crystal & case & functional & remark & ε(0/-2) − E_VBM, a-La₂O₃ [eV] \\
\hline
an O vacancy with 2 N in place of 2 O beside it near the interface of amorphous La2O3 on amorphous SiO2 & 1.8 Å into the amorphous La2O3 from interface 1 & HISS & one site in one model; the glass itself may hold the carrier; the defect moves or rebonds away from this site; includes a wider rearrangement of the stack; the same calculation in HSE06 missed its lab check & 5.07 \\